DFT results

With HSE06+D3(BJ), we obtain for AuInTe$_{2}$ in Pbcn a theoretical widest gap near the Fermi level of 1.741 eV and a theoretical gap between filled and empty levels of 1.741 eV.